First-principles data

Compound; Symmetry; Case; Functional; Calculated E_g [eV]; lab value
monoclinic MnSb2S4; C2/m; +1.5% biaxial strain in the (001) plane; DFT-LDA; 0.3; unstrained MnSb2S4 (phase not stated): band gap = 1.0 eV (600 to 750 K, thermal gap, electrical conductivity)
HfZrGe2O8; P2; +1.12% shear strain between [010] and [001]; DFT (PBE); 3.1; -
SnPSe3; P21/c, No. 14; uniaxial strain ε = -1% along [100]; HSEsol; 1.9; unstrained SnPSe3 (P21/c): band gap = 1.73 eV (single crystal)
Pb2RuNbO6; P4/mbm, No. 127; -; DFT-LDA; 0.0; -